## Fe7Ni2 (space group P-3m1), (0001) surface, 14.6 Å film
GGA-PBEsol results
density of states within about 0.2 eV of the Fermi energy: 1.216 states/eV per atom
spin polarization ratio near the Fermi energy: -58.61 %
largest local spin magnetic moment μ_spin: 2.793 μ_B

## NbRh2Al (space group P4/mmm)
GGA-PBEsol results
density of states within about 0.2 eV of the Fermi energy: 0.540 states/eV per atom
mean carrier speed at the Fermi energy: 5.739 10⁵ m/s
GH: 113.8 GPa
modulus of elasticity (Hill average): 292.9 GPa
C11: 395.2 GPa
C12: 119.5 GPa

## Sr2NiGe2 (space group C2/m, monoclinic), (010) surface plane, 8.6 Å thick layer
r2SCAN meta-GGA results
density of states within about 0.2 eV of the Fermi energy: 0.540 states/eV per atom

## Nb8Ni (space group I4/mmm, tetragonal), (100) surface plane, 14.3 Å thick layer
BEEF-vdW results
density of states within about 0.2 eV of the Fermi energy: 1.144 states/eV per atom

## Au2Al, (001)-oriented slab, roughly 11 Å in thickness, outermost Au sites occupied by Cu
HSE06 hybrid DFT results
density of states within about 0.2 eV of the Fermi energy: 0.210 states/eV per atom

## BaSr2Au6, (10-10)-oriented slab, approximately 7 Å in thickness, {11-20}-oriented in the parent hexagonal frame, platinum in place of the outermost gold
r2SCAN meta-GGA results
density of states within about 0.2 eV of the Fermi energy: 0.652 states/eV per atom

## Ti4RuPd (space group P4/mmm)
GGA-PBEsol results
density of states within about 0.2 eV of the Fermi energy: 0.680 states/eV per atom

## Y3Pd2Al (space group P4/mmm, tetragonal), (110) surface plane, 4.9 Å thick layer
GGA-PBEsol results
density of states within about 0.2 eV of the Fermi energy: 0.698 states/eV per atom